When SrCl2 (Fm-3m) is measured, the density is 3.052 g/cm³ (cubic, 298 K) and a = 6.99 Å (CaF2 type).
Task: estimate the PBEsol result for fluorite-type strontium chloride.
Answer: D_calc 3.181 g/cm^3, ⟨dNN⟩ 2.995 Å, lattice parameter a 6.917 Å and average Cl-site bond length (4 nearest neighbors) 2.995 Å

Measurements on BAs (F-43m) find a density of 5.22 g/cm³.
Q: What does rev-vdW-DF2 give for boron arsenide [P3m1]?
A: The D_calc is 3.889 g/cm^3, the ⟨dNN⟩ is 1.956 Å, the lattice parameter a is 3.388 Å, the c is 7.364 Å and the average As-site bond length (3 nearest neighbors) is 1.956 Å.

Task: estimate the PBE result for LuCo4Ni [P-6m2].
Answer: D_calc 9.699 g/cm^3, ⟨dNN⟩ 2.481 Å, lattice parameter a 4.840 Å, c 3.962 Å and average Lu-site bond length (18 nearest neighbors) 3.016 Å

Q: What does r2SCAN give for Y6ScAlN8 [R-3m]?
A: The D_calc is 5.533 g/cm^3, the ⟨dNN⟩ is 2.363 Å, the lattice parameter a is 3.372 Å, the c is 65.62 Å and the average Al-site bond length (6 nearest neighbors) is 2.239 Å.

Task: estimate the PBE result for TiNbAl4 [Amm2].
Answer: D_calc 4.281 g/cm^3, ⟨dNN⟩ 2.723 Å, lattice parameter a 3.982 Å, lattice parameter b 3.934 Å, c 12.32 Å and average Nb-site bond length (12 nearest neighbors) 2.858 Å

Task: estimate the PBEsol result for Nb3Si5C4Ge4 [Pm].
Answer: D_calc 5.735 g/cm^3, ⟨dNN⟩ 2.120 Å, lattice parameter a 5.142 Å, lattice parameter b 3.021 Å, c 14.17 Å and β angle of the conventional unit cell 94.67 degrees

Q: What does PBE+D3(BJ) give for ordered InTe0.25Se0.25S0.5 [P3m1] (remark: doubtful)?
A: The D_calc is 5.239 g/cm^3 and the c is 16.52 Å.

Task: estimate the PBE result for K2OsH5Br [I4mm] (remark: not the ground state).
Answer: D_calc 3.558 g/cm^3, ⟨dNN⟩ 2.039 Å, lattice parameter a 6.477 Å, c 7.863 Å and average distance from the H site to its first coordination shell 1.666 Å